First-principles data

At the transition-state theory on r2SCAN+rVV10 level, SiH3Cl adsorbed on a-Al2O3 with an OH site density of 7.2 sites/nm² (1.11 nm² slab cell, gas phase at 10 Pa) (remark: not checked against measurements; includes a surface proton's move; one patch of a glass that a learned potential made; the slab has a lower form) shows a log10 of the equilibrium fractional coverage by the intact molecule at 250 °C, ignoring reactions of -3.8.
At the CCSD(T) with measured sublimation enthalpies and rev-vdW-DF2's formation energy of the solid level, the reaction MoH2Cp2(g) + 2 SiHCl3(g) + 2 H2(g) → MoSi2(s) + 2 CpH(g) + 6 HCl(g) shows a heat of reaction at 298 K (ΔH) of 2.75 eV.
According to HSE06 on r2SCAN+rVV10 geometries, a freestanding HfO2 membrane with (-111) faces and 2 cation layers, derived from the monoclinic P21/c polymorph (clean slab with optimized in-plane lattice vectors, areas as cleaved) (remark: not checked against measurements; the k-mesh can miss a band edge) has an ionisation potential averaged over the two faces of 7.94 eV, an E_ea averaged over the two sides of 2.07 eV and a calculated VBM–CBM gap (counting any surface states) of 5.86 eV.
At the HSE06 on r2SCAN geometries level, an O atom (bonded to 3 In; 2.89 Å from the defect) at interstitial H (charge -1; as a hydroxyl; nearest metals Zn at 2.4 Å, Ga at 2.9 Å, In at 2.9 Å, In at 2.9 Å and In at 3.0 Å) in non-crystalline In–Ga–Zn oxide with [In]:[Ga]:[Zn] = 2:1:1 (remark: such values missed their lab check; a learned potential made the glass; it may ionize in a larger cell; metals trap two of the electrons, and in HSE06 such forms are almost never as stable as charge +1) shows a ¹⁷O C_Q of 6.68 MHz.
According to LAK on r2SCAN geometries, an O atom (bonded to 2 Ga and 1 Zn; 2.77 Å from the defect) at an O vacancy holding one H (charge +1; as H on metal; the missing O was bonded to 1 In, 1 Ga and 2 Zn; nearest metals Ga at 1.9 Å, Zn at 2.1 Å, Zn at 2.5 Å, In at 2.6 Å and Ga at 3.5 Å) in a-InGaZnO4 cooled at a rate of 3 × 10¹² K/s (remark: such values missed their lab check; a learned potential made the glass) has a ¹⁷O C_Q of 4.07 MHz.
According to B3LYP-D4/C-PCM, the first intermediate in the aqueous oxidation of the Si-H bond of Si(SiH3)(NH2)(OH)-H (a cluster model of silicon with nitrogen) by H2O2 (3 further explicit waters, etchant at 1 mol/L, multistep oxidation; at this point: adduct) has a Si–H distance to the leaving group of 1.484 angstrom.
At the DFT (r2SCAN) level, an ordered alloy with Be on 1 of 16 Si sites in Si [Fd-3m] (neutral Si15Be cell of symmetry F-43m, in tension along [111], other stresses relaxed) shows an elastic strain energy per atom under a tensile strain of 15% of 174.3 meV/atom, an elastic strain energy per atom under a tensile strain of 17.5% of 232.9 meV/atom, an elastic strain energy per atom under a tensile strain of 20% of 295.3 meV/atom, an elastic strain energy per atom under a tensile strain of 22.5% of 358.5 meV/atom and an elastic strain energy per atom under a tensile strain of 25% of 420.3 meV/atom.
According to rev-vdW-DF2//r2SCAN+rVV10, the reaction Ge-H* + GeCl4 → Ge-Cl* + GeHCl3 on H-passivated Ge(100)-2×1 with each dimer atom bonded to one H (in-plane cell area 1.28 nm²) (remark: not checked against measurements) has a reaction energy to the adsorbed products, relative to the separated reactants of -0.61 eV, a reaction energy between isolated reactants and isolated products of -0.31 eV and a desorption energy of the gaseous by-product of 0.30 eV.
According to PBEsol on r2SCAN+rVV10 geometries, rutile-type TiO2 with 1 Al and 1 Ta substituted on the Ti sublattice per 8-formula-unit cell (most stable candidate in the search, -2% biaxially strained (001) layer with Cm symmetry, rutile prototype axes with b ≥ a) (remark: not checked against measurements) has a mean Ti Born charge Z* parallel to a of 6.21 e, a mean Born charge of titanium in the b direction of 6.21 e, an average dynamical effective charge of titanium in the c direction of 6.91 e, a mean Al Born charge Z* parallel to a of 3.63 e, a mean Born charge of aluminum in the b direction of 3.63 e and an average dynamical effective charge of aluminum in the c direction of 4.18 e.
According to scalar-relativistic r2SCAN, an isolated Na⁰–Sn⁰ atom pair (energetically lowest electronic state obtained) (remark: the basis may hold a barely bound electron too tightly) has an energy of the HOMO with the atoms 0.2 Å apart of -0.91 eV.
At the r2SCAN+rVV10 level, the reaction O-H* + WCl5 → O-WCl4* + HCl at a full inhibitor layer of bis(dimethylamino)dimethylsilane (bound by SiMe2(NMe2)2 + H* → SiC4H12N* + C2H7N; 2.1 per nm²) on amorphous SiO2 with 4.1 OH per nm² (1.45 nm² cell) (remark: not checked against measurements; an unconfirmed saddle; one patch of a glass that a learned potential made; the slab has a lower form) shows an apparent barrier (transition state vs. separated reactants) of 0.01 eV, an activation barrier from the adsorbed state of 1.12 eV and a transition-state energy difference between the inhibited and uninhibited surfaces (inhibited − uninhibited, each at its best site) of 0.56 eV.
At the DFT (r2SCAN) level, an In atom (bonded to 6 O; 3.77 Å from the defect) at an O vacancy (charge 0; the missing O was bonded to 2 In and 1 Ga; nearest metals In at 1.8 Å, In at 2.3 Å, Ga at 2.6 Å, Ga at 3.0 Å and Ga at 3.3 Å) in non-crystalline In–Ga–Zn oxide with [In]:[Ga]:[Zn] = 3:2:1 (remark: such values missed their lab check, which had only other elements; a learned potential made the glass; it may ionize in a larger cell) shows a ¹¹⁵In C_Q of -218 MHz and an EFG asymmetry parameter η of 0.70.
According to r2SCAN-D4//ωB97X-D3(BJ), the gas-phase dissociative ionization e⁻ + GaEtCl2 → GaEtCl⁺ + Cl + 2 e⁻ (remark: not checked against measurements) has a thermochemical threshold at 0 K of 11.27 eV.
According to B2GP-PLYP-D3(BJ)//ωB97X-D3(BJ), the gas-phase dissociation InH3(OMe2) → InH2(OMe2) + H (remark: not checked against measurements) has a BDE(0 K) of 3.06 eV.
According to DFT (r2SCAN), Zr at a Σ = 7 (321)[-111] symmetric tilt boundary in BCC Mo (Mo-site substitution, d = 3.6 Å from the GB plane, GB area per solute 0.93 nm²) (remark: this method missed its lab check) has a solute segregation energy, referenced to a substitutional site in bulk Mo (negative values favour segregation) of 0.00 eV.
According to HSE06-D3//r2SCAN+rVV10, Hf(NMe2)4 adsorbed on Si0.5Ge0.5(100), with OH on each dimer's Si and H on its Ge, on alternate sides of the row (0.82 intact molecules per nm²) (remark: not checked against measurements; one random arrangement of the alloy; at best metastable, as a reacted form is lower in r2SCAN+rVV10) has an E_ads (negative for stable adsorption) of -1.26 eV.